| compound | symmetry | functional | C$_{33}$ [GPa] | C$_{44}$ [GPa] | Poisson's ratio (Voigt–Reuss–Hill average) | polycrystalline longitudinal sound velocity [km s⁻¹] | transverse sound velocity v$_{t}$ of the polycrystalline aggregate [km s⁻¹] | Debye temperature from elastic constants [K] |
|---|---|---|---|---|---|---|---|---|
| Hf$_{4}$AlP | I422 | PBEsol | 272.0 | 107.9 | 0.230 | 4.741 | 2.807 | 351.0 |